compound & symmetry & theory & result \\
\hline
lanthanum tin arsenide La$_8$Sn$_5$As & I-4 & r2SCAN & La 5d projected DOS at the Fermi level (states/eV per La atom) 1.24; La 4f projected DOS at the Fermi level (states/eV per La atom) 0.081; Sn 5s projected DOS at the Fermi level (states/eV per Sn atom) 0.010; Sn 5p projected DOS at the Fermi level (states/eV per Sn atom) 0.11; As 4s projected DOS at the Fermi level (states/eV per As atom) 0.010; As 4p projected DOS at the Fermi level (states/eV per As atom) 0.055 \\
calcium rhodium platinum antimonide Ca$_2$Rh$_3$PtSb$_4$ & P-4m2 & r2SCAN & Ca 3d projected DOS at the Fermi level (states/eV per Ca atom) 0.32; Rh 4d projected DOS at the Fermi level (states/eV per Rh atom) 0.60; Pt 5d projected DOS at the Fermi level (states/eV per Pt atom) 0.41; Sb 5s projected DOS at the Fermi level (states/eV per Sb atom) 0.051; Sb 5p projected DOS at the Fermi level (states/eV per Sb atom) 0.39 \\
intermetallic NbVCrRu & P4mm & r2SCAN & Nb 4d projected DOS at the Fermi level (states/eV per Nb atom) 0.38; V 3d projected DOS at the Fermi level (states/eV per V atom) 0.66; Cr 3d projected DOS at the Fermi level (states/eV per Cr atom) 0.50; Ru 4d projected DOS at the Fermi level (states/eV per Ru atom) 0.39 \\
zirconium tin carbide Zr$_6$Sn$_2$C & Fm-3m & r2SCAN & Zr 4d projected DOS at the Fermi level (states/eV per Zr atom) 0.46; Sn 5s projected DOS at the Fermi level (states/eV per Sn atom) 0.001; Sn 5p projected DOS at the Fermi level (states/eV per Sn atom) 0.017; C 2p projected DOS at the Fermi level (states/eV per C atom) 0.073 \\